Calculated properties

formula  symmetry  case  method  remark  result
Cd₂HgZn₃S₆  P3m1, No. 156  Sb_S defect (next to 1 Hg and 3 Zn), 1 out of 18  HSE06  doubtful: a missing or small moment may come from starting with too little spin, or none  M_tot per cell 0.000 μB; max. atomic spin moment m_s 0.000 μB
Fr₄AuBr₃  Cmmm, No. 65  neutral V_Au defect, 32 atoms/cell  SCAN+rVV10  -  M_tot per cell 1.001 μB; max. atomic spin moment m_s 0.013 μB
Rb2AgAsS4  P-1  P substituting for S (site 3 of 4), 1 in 16  r²SCAN  -  M_tot per cell 1 μB; max. atomic spin moment m_s 0.322 μB
Sr₂CN₂ClBr  Cm, No. 8  Ga_C defect, Ga doping level: 12.5%  TM  -  M_tot per cell 1 μB; max. atomic spin moment m_s 0.459 μB
Ba₄Ti₃O₁₀  Fmm2, No. 42  P_O defect (site 2 of 4), 1 out of 20  PBEsol  -  M_tot per cell 1 μB; max. atomic spin moment m_s 0.683 μB
Mo₄GaS₈  F4̄3m, No. 216  W_Mo defect, W doping level: 6.25%  HLE17  doubtful  M_tot per cell 3.997 μB
BiMn7O12  Cm  neutral Mn vacancy (site 3 of 5), 40-atom cell  HSEsol  -  M_tot per cell 49 μB; max. atomic spin moment m_s 3.648 μB
beta-TeO₃  -  Mn_Te defect, Mn doping level: 25%  r²SCAN  -  M_tot per cell 1 μB; max. atomic spin moment m_s 2.057 μB
beta-Ni₂P₂O₇  -  neutral V_O defect (site 3 of 3), 33 atoms/cell  r²SCAN  not the ground state  M_tot per cell 12 μB; max. atomic spin moment m_s 1.742 μB
chalcopyrite CuBSe₂  -  Fe_Cu defect, 1 out of 8  PBEsol  -  M_tot per cell 3 μB; max. atomic spin moment m_s 2.476 μB
Rb₂TeBr₆  I4/m, No. 87  Se_Br defect (1-fold site), 1 out of 24  PBEsol  doubtful: the moment doesn't fit the electron count, so bands are partly filled on this k-mesh  M_tot per cell 0.764 μB; max. atomic spin moment m_s 0.118 μB
Ca₂SnO₄  Pbam, No. 55  W_Sn defect, 1 out of 4  PBEsol  doubtful  M_tot per cell 0.125 μB; max. atomic spin moment m_s 0.079 μB
perovskite YGaO3  Pnma  Cd substituting for Ga, 1 in 8  N12  -  M_tot per cell 1 μB; max. atomic spin moment m_s 0.182 μB
CdZn₇S₆Se₂  Cm, No. 8  As_S defect (site 1 of 6), 1 out of 12  LDA  doubtful  M_tot per cell 0.333 μB; max. atomic spin moment m_s 0.147 μB
Sc₄N₂Te₃  Pnma, No. 62  Cl_Te defect (4-fold site), 1 out of 12  r²SCAN  doubtful  M_tot per cell 0.346 μB; max. atomic spin moment m_s 0.040 μB
NiB2SiO6  R-3  Bi substituting for Ni, 1 in 7  PBEsol  -  M_tot per cell 11 μB; max. atomic spin moment m_s 1.538 μB
ScAl₂B₃N₆  Cm, No. 8  Sn_Al defect (site 2 of 2), 1 out of 6  r²SCAN+rVV10  -  M_tot per cell 1 μB; max. atomic spin moment m_s 0.231 μB
zircon-type LaVO₄  -  K_La defect, 1 out of 6  r²SCAN  doubtful  M_tot per cell 1.999 μB; max. atomic spin moment m_s 0.247 μB
Bi₂Sb₂SeTe₅  C2/m, No. 12  Mn_Bi defect, 1 out of 6  LDA  doubtful: the moment doesn't fit the electron count, so bands are partly filled on this k-mesh  M_tot per cell 4.114 μB; max. atomic spin moment m_s 4.344 μB
CaWO4  C2/c  Lu substituting for Ca, 1 in 4  PBEsol  doubtful: it relaxed to a cell whose proportions differ from the given one's by over 8%  M_tot per cell 1 μB; max. atomic spin moment m_s 0.168 μB
post-titanite CaGe₂O₅  -  vanadium substitutional on Ge (6-fold site), 1 out of 8  r²SCAN  -  M_tot per cell 1 μB; max. atomic spin moment m_s 0.848 μB
TaCoCuAl  F-43m  Mn substituting for Co, 1 in 8  AM05  doubtful: the moment doesn't fit the electron count, so bands are partly filled on this k-mesh  M_tot per cell 1.269 μB; max. atomic spin moment m_s 0.446 μB
akimotoite (MgSiO3)  R-3  Ir substituting for Si, 1 in 14  PBEsol  -  M_tot per cell 1 μB; max. atomic spin moment m_s 0.511 μB
SnSi2N4  Cc  O substituting for N (site 2 of 4), 1 in 16  LAK  -  M_tot per cell 1 μB; max. atomic spin moment m_s 0.365 μB
InTeI  C2/m, No. 12  Se_I defect, 1 out of 12  r²SCAN+D3(BJ)  -  M_tot per cell 1 μB; max. atomic spin moment m_s 0.570 μB
Ba3W2O9  R-3m  Cs substituting for Ba (site 2 of 2), 1 in 6  vdW-DF2  -  M_tot per cell 1 μB; max. atomic spin moment m_s 0.131 μB
GaAl₆BN₈  F4̄3m, No. 216  neutral Liᵢ defect, 32 atoms/cell  LDA  doubtful  M_tot per cell 0.207 μB; max. atomic spin moment m_s 0.026 μB
Zn₄SSeTe₂  R3m, No. 160  Sb_Zn defect (next to 3 S and 1 Te), 1 out of 16  PBEsol  doubtful: the moment doesn't fit the electron count, so bands are partly filled on this k-mesh  M_tot per cell 0.704 μB; max. atomic spin moment m_s 0.210 μB
delafossite AgAlO₂  R3̄m, No. 166  Ge_Ag defect, Ge doping level: 14.3%  LDA  doubtful  M_tot per cell 0.098 μB; max. atomic spin moment m_s 0.021 μB
zinc-blende InAs  -  Mn_In defect, Mn doping level: 12.5%  PBEsol  -  M_tot per cell 4 μB; max. atomic spin moment m_s 3.615 μB
Na3CoO2  P42/mnm  Mg substituting for Na (11-fold site), 1 in 24  WC  -  M_tot per cell 15.07 μB; max. atomic spin moment m_s 1.663 μB
Sc₂TaNbO₈  P2, No. 3  Cd_Sc defect (site 2 of 2), 1 out of 4  PBEsol  -  M_tot per cell 0.994 μB; max. atomic spin moment m_s 0.120 μB